First-principles data

clean m-HfO2(-111) surface with an adsorbed Mg_4 cluster, lowest total energy among the structures sampled, no cluster-surface reaction; HSE06+D3(BJ)//r2SCAN+rVV10 (remark: the same calculation in r2SCAN+rVV10 missed its lab check; the flat form isn't level); Eb = (E_slab + n E_atom − E_cluster/slab)/n: 1.21 eV; dissociation energy into adsorbed 2-atom and 2-atom clusters: 0.90 eV
monolayer WS2 with an adsorbed Nb_6 cluster, lowest total energy among the structures sampled, no cluster-surface reaction; HSE06+D3(BJ)//r2SCAN+rVV10 (remark: the same calculation in r2SCAN+rVV10 missed its lab check); Eb = (E_slab + n E_atom − E_cluster/slab)/n: 4.52 eV; dissociation energy into adsorbed 4-atom and 2-atom clusters: 3.93 eV
6-atom tantalum cluster adsorbed on the α-cristobalite SiO2(101) surface bearing 2.4 trimethylsiloxy and 2.4 OH groups per nm², lowest total energy among the structures sampled, no cluster-surface reaction; HSE06+D3(BJ)//r2SCAN+rVV10 (remark: the same calculation in r2SCAN+rVV10 missed its lab check; may include a change of the surface itself; an atom lies within the surface; rests on an intact structure that is metastable against reacting with the surface); Eb = (E_slab + n E_atom − E_cluster/slab)/n: 4.94 eV; dissociation energy into adsorbed 4-atom and 2-atom clusters: 6.76 eV
Sn_6 cluster on H-terminated 4H-SiC(0001) (one H per top-layer Si atom), lowest total energy among the structures sampled, no cluster-surface reaction; rev-vdW-DF2 (remark: the same calculation in r2SCAN+rVV10 missed its lab check; the program warned about an electronic state); Eb = (E_slab + n E_atom − E_cluster/slab)/n: 2.73 eV
4-atom nickel cluster supported on the bare (10-10) surface of wurtzite ZnO, lowest total energy among the structures sampled, no cluster-surface reaction; HSE06+D3(BJ)//r2SCAN+rVV10 (remark: the same calculation in r2SCAN+rVV10 missed its lab check; the flat form isn't level); Eb = (E_slab + n E_atom − E_cluster/slab)/n: 2.61 eV; dissociation energy into adsorbed 2-atom and 2-atom clusters: 0.03 eV
monolayer MoTe2 with an adsorbed Nb_3 cluster, lowest total energy among the structures sampled, no cluster-surface reaction; DFT-PBEsol (remark: the same calculation in r2SCAN+rVV10 missed its lab check; the program warned about an electronic state); Eb = (E_slab + n E_atom − E_cluster/slab)/n: 4.59 eV
a 4-atom Bi cluster on bare Ge(100), with buckled dimers (p(2×2)), lowest form found, unreacted with the surface; DFT-PBEsol (remark: the same calculation in r2SCAN+rVV10 missed its lab check); Eb = (E_slab + n E_atom − E_cluster/slab)/n: 3.21 eV; dissociation energy into adsorbed 2-atom and 2-atom clusters: -0.22 eV
cluster of 2 Nb atoms on the bare GaN(10-10) surface, lowest total energy among the structures sampled, no cluster-surface reaction; DFT-PBEsol (remark: the same calculation in r2SCAN+rVV10 missed its lab check; rests on an intact structure that is metastable against reacting with the surface; the program warned about an electronic state); Eb = (E_slab + n E_atom − E_cluster/slab)/n: 5.55 eV
Sn_3 cluster on a 1T-HfS2 monolayer, lowest total energy among the structures sampled, no cluster-surface reaction; rev-vdW-DF2 (remark: the same calculation in r2SCAN+rVV10 missed its lab check; the program warned about an electronic state); Eb = (E_slab + n E_atom − E_cluster/slab)/n: 2.48 eV